Experimentally, AgInSe2 (I-42d) has a density of 5.81 g/cm³ (chalcopyrite, X-ray) and a cohesive energy of 3.122 eV per atom (mass spectrometry). We ran DFT (r2SCAN) on chalcopyrite AISe and found that its ρ is 5.63 g/cc, its decomposition energy ΔE_d (compound minus competing phases) is -34 meV atom⁻¹ and its cohesive energy E_c is 3.12 eV/atom.
As measured, YMnO3 (P63cm) has a density of 5.14 g/cm³ (hexagonal, single crystal). When h-yttrium manganate (space group P6_3cm) is calculated with DFT (PBEsol), the ρ is 5.28 g/cc and the decomposition energy ΔE_d (compound minus competing phases) is 1 meV atom⁻¹.
When Mg14InBi (space group P-6m2) is calculated with DFT (r2SCAN), the ρ is 3.01 g/cc, the decomposition energy ΔE_d (compound minus competing phases) is 39 meV atom⁻¹, the cohesive energy E_c is 1.83 eV/atom and the D(E_F) is 0.35 per eV per atom.
We ran DFT (r2SCAN) on ScHf2N3 (space group P-3m1) and found that its ρ is 10.69 g/cc, its decomposition energy ΔE_d (compound minus competing phases) is 12 meV atom⁻¹ and its D(E_F) is 0.24 per eV per atom.
As measured, KMgF3 (Pm-3m) has a density of 3.188 g/cm³ (cubic perovskite, 293 K, X-ray density). When perovskite KMgF3 (space group Pm-3m) is calculated with DFT (r2SCAN), the ρ is 3.17 g/cc, the decomposition energy ΔE_d (compound minus competing phases) is -24 meV atom⁻¹ and the cohesive energy E_c is 4.62 eV/atom.
We ran DFT (r2SCAN) on Ti5TaOs4 (space group P4/mmm) and found that its ρ is 12.94 g/cc, its decomposition energy ΔE_d (compound minus competing phases) is 16 meV atom⁻¹, its cohesive energy E_c is 7.03 eV/atom and its D(E_F) is 0.45 per eV per atom.
We ran DFT (r2SCAN) on Ba4Mg(CN2)4F2 (space group I-4) and found that its ρ is 3.79 g/cc, its decomposition energy ΔE_d (compound minus competing phases) is 108 meV atom⁻¹ and its cohesive energy E_c is 5.56 eV/atom.
We ran DFT (r2SCAN) on Ru5ZnSi4 (space group R-3m) and found that its ρ is 9.09 g/cc, its decomposition energy ΔE_d (compound minus competing phases) is -13 meV atom⁻¹, its cohesive energy E_c is 5.75 eV/atom and its D(E_F) is 0.25 per eV per atom.